Simulation summary

| Compound | Case | Method | Remark | Longitudinal Cartesian force constant between the bonded atoms [eV/Å²] |
|---|---|---|---|---|
| AlN(10-10) slab with a single H adsorbed on every top-layer N and a single NH2 on every top-layer Al | band of the N-H stretch of hydrogen-bonded NH bonded to three Al (one mode per cell) at the reacting site after the step N-H* + Hf(NEtMe)4 → N-Hf(NEtMe)3* + HNEtMe, 0.9 nm² surface cell | r2SCAN+rVV10 | noisy force constants; the product may have lower forms | 34.1 |